{"compound": "Zr2Co2Al", "space_group": "No. 65", "method": "r²SCAN", "average volume of zirconium atoms by Bader partitioning [Å^3]": 15.0, "average volume of cobalt atoms by Bader partitioning [Å^3]": 18.5, "average volume of aluminum atoms by Bader partitioning [Å^3]": 15.9}
{"compound": "Sr5OSe4", "space_group": "No. 79", "method": "r2SCAN+rVV10", "nearest-neighbour Sr–O distance [Å]": 2.43, "nearest-neighbour Sr–Se distance [Å]": 3.01}
{"compound": "K2Sc2Bi2Se", "space_group": "No. 139", "method": "r2SCAN+rVV10", "average volume of potassium atoms by Bader partitioning [Å^3]": 25.4, "average volume of scandium atoms by Bader partitioning [Å^3]": 12.8, "average volume of bismuth atoms by Bader partitioning [Å^3]": 61.0, "average volume of selenium atoms by Bader partitioning [Å^3]": 30.2}
{"compound": "Nd3Si2O8Cl", "space_group": "No. 15", "method": "r²SCAN", "energy separation between the two highest valence bands [eV]": 0.02}
{"compound": "rocksalt lanthanum monoxide", "method": "r²SCAN", "nearest-neighbour La–O distance [Å]": 2.57}
{"compound": "Zn3Ga2Cr12S24", "space_group": "I-4m2", "method": "r²SCAN", "effective mass of holes in the a–b plane [m_e]": 3.5}
{"compound": "La6GaAl2", "space_group": "No. 71", "method": "r²SCAN", "per-atom electron population of the occupied La(5d) states": 2.2, "normalized first moment of the occupied La 5d projected density of states about EF [eV]": -1.09, "per-atom electron population of the occupied La(4f) states": 0.1, "normalized first moment of the occupied La 4f projected density of states about EF [eV]": -0.68, "per-atom electron population of the occupied Ga(4s) states": 1.3, "normalized first moment of the occupied Ga 4s projected density of states about EF [eV]": -5.72}
{"compound": "ZnCl2", "space_group": "P42/nmc", "method": "r2SCAN+rVV10", "modulus of rigidity [GPa]": 10.8, "elastic modulus [GPa]": 27.6, "Poisson ratio (ν)": 0.28, "ρ_calc [g/cm³]": 3.20, "bulk modulus (K) [GPa]": 19.1, "AU": 2.9, "experiment": "density 3.09 g/cm³ (β, calculated from lattice parameters); ZnCl2 (distorted CdI2 type): bulk modulus 45 GPa (high-pressure phase)"}